Calculations on the (100) Mn2FeZnN surface in P4/mmm with DFT (r2SCAN) yield an E_surf of 1.42 J/m^2.
With DFT (r2SCAN), we obtain for the (331) Sr2Ir2O7 surface in Fd-3m an E_surf of 1.12 J/m^2.
Calculations on the (20-21) surface of Mo2Co3Si in P63/mmc with DFT (r2SCAN) yield an E_surf of 2.77 J/m^2.
With DFT (r2SCAN), we obtain for the (411) quadruple perovskite SrCu3Ru4O12 surface an E_surf of 1.53 J/m^2.
Calculations on the (001) Sc2Mg2Co surface in I4/mmm with DFT (r2SCAN) yield an E_surf of 0.83 J/m^2.
With r²SCAN+rVV10, we obtain for the (3-1-21) Ir3S8 surface in R-3 an E_surf of 1.14 J/m^2.
Calculations on the (001) Ni4Pt5 surface in C2/m with r²SCAN+rVV10 yield an E_surf of 2.52 J/m^2.
With DFT (r2SCAN), we obtain for the (001) surface of CaAg2Au in I4/mmm an E_surf of 0.75 J/m^2.
Calculations on the (1-10) CuNbO3F surface in P-1 with r²SCAN+U yield an E_surf of 0.80 J/m^2.
Calculations on the (100) Ca3PdCu surface in P21/m with DFT (r2SCAN) yield an E_surf of 0.65 J/m^2.
Calculations on the (10-10) LiCaGaF6 surface in P-31c with DFT (r2SCAN) yield an E_surf of 0.60 J/m^2.
Calculations on the (10-17) CsYSe2 surface in R-3m with r²SCAN+rVV10 yield an E_surf of 0.49 J/m^2.